NaLi2As [Fm-3m] was studied in G0W0 with spin-orbit coupling, where its calculated E<sub>g</sub> equals 2.32 eV.
Within r2SCAN meta-GGA, rock-salt CdO is found to have a G-modulus of 53 GPa and a Young's modulus of 143 GPa.
Nb5Ge3 [I4/mcm] (face: (0 0 1)) was studied in r2SCAN, with faces that a learned potential relaxed and DFT didn't, where its formation energy of a 5 nm nanoparticle from MLIP-relaxed slabs (no DFT relaxation) equals -0.233 eV atom⁻¹.
Within r2SCAN meta-GGA, CuPS [No. 60] is found to have a cell volume per atom of 17.3 Å3/atom.
Mg<sub>6</sub>CdBi [No. 187] was studied in DFT (PBEsol), where its enthalpy of formation equals -0.01 eV atom⁻¹.
Within r2SCAN meta-GGA, an Al<sub>2</sub>GeC(10-10) slab [No. 194] is found to have a surface energy γ of 1.23 J m⁻².
Within r2SCAN meta-GGA, Ta<sub>4</sub>Tc [No. 87] is found to have a B<sub>0</sub> of 226 GPa.
Within HSE06 hybrid DFT, CeThO<sub>4</sub> [No. 141] is found to have a calculated E<sub>g</sub> (direct) of 3.62 eV, a density of 8.76 g/cm^3 and an energy above the lowest-energy combination of other phases of 10 meV/atom.